Simulation summary

1. Cs3RhF6 (space group C2/m), +2% uniaxial strain along [010], other dimensions held: optPBE-vdW computed energy gap 2.21 eV
2. Y2Co6Al3B (space group P-6m2), -3% uniaxial strain along [0001], other dimensions held: MACE-MPA-0 (machine-learned potential) E(ε) − E(0) 9.335 meV atom⁻¹, tension-positive uniaxial stress -7.346 GPa